Computed values

[PBEsol] scandium-doped HfO2 in the polar Pca2_1 phase, Sc on 12.5% of cation sites with compensating V_O on 3.12% of O sites, clamped to the polar phase's (111) plane at -2% biaxial strain, in its own lowest orientation, one quasi-random Hf28Sc4O62 cell (remark: not checked against measurements): ΔE vs. polar Pca21 film = -1.0 meV per formula unit
[HSE06 on r2SCAN+rVV10 geometries] tetragonal (P42/nmc) HfO2 with Sc on 6.25% of the cation sites and compensating vacancies on 1.56% of the O sites, clamped to the polar phase's (001) plane at -2% biaxial strain, in its own lowest orientation, one quasi-random Hf30Sc2O63 cell (remark: the same calculation in r2SCAN+rVV10 missed its lab check): ΔE vs. polar Pca21 film = 45.5 meV per formula unit